First-principles data

crystal	space group	case	theory	remark	density of states within about 0.4 eV of the Fermi level [states/eV per atom]
B6Ce5Fe2	R-3m, #166	neutral vacant Ce site (17-fold site), 52-atom cell	BEEF-vdW	doubtful: this method may have relaxed the cell to another structure than the given one	1.275
CCoLa	P42/mmc, #131	neutral vacant C site, 24-atom cell	HSE06	doubtful	0.274
B3Ir	P63/mmc, #194	neutral vacant Ir site, 32-atom cell	mTASK	-	0.270
IrO5W	Amm2, #38	O-site N (next to 2 W), 10% N	PBEsol	doubtful: this method may have relaxed the cell to another structure than the given one	0.249